compound, symmetry, system, method, remark, surface energy σ [J/m²]
Ga2Al2PN3, #42, "(110) surface, 11.9 Å thin film", PBEsol, doubtful: it includes the strain energy of another functional's geometry, 1.9
LuCuNI, P3m1, "(11-20) surface, 7.4 Å film", PBEsol, -, 0.7
Li3AgPCl, #160, "(11-20) surface, 14.2 Å thin film", PBEsol, -, -0.6
yttrium aluminum oxide YAlO3, #167, "(11-20) surface, 5.3 Å thin film", LDA, doubtful: it includes the strain energy of another functional's geometry, 1.7